Calculated properties

We ran HSE06@PBE on a (110)-oriented CdZn2S3 surface [Cmc2_1] (11.7 Å thick) and found that its computed VBM–CBM gap is 3.2 eV.
When a neutral vacant S site (Va_S) (6-fold site) in AgLaBaS3 [P2_1/m] (24-atom host supercell, chemical potentials taken from the elemental phases) is calculated with DFT-PBEsol, the ΔEf is 3.4 eV.